Computed values

With r2SCAN on HSE06 geometries, we obtain for Sc$_{\mathrm{Zr}}$-La$_{\mathrm{Zr}}$ in monoclinic zirconia (charge -1, spin 1/2, about C1 symmetry, nucleus: Zr with 7 O at 2.03 to 2.35 Å, 3.84 Å from the atom with the most spin) (remark: this charge is never the stable one; the isotropic part is numerically unsure by about 3 MHz; the isotropic part lacks core polarization; in a test radical the isotropic part was over 25% off the all-electron value) an isotropic component of the ⁹¹Zr hyperfine tensor of -0.97 MHz.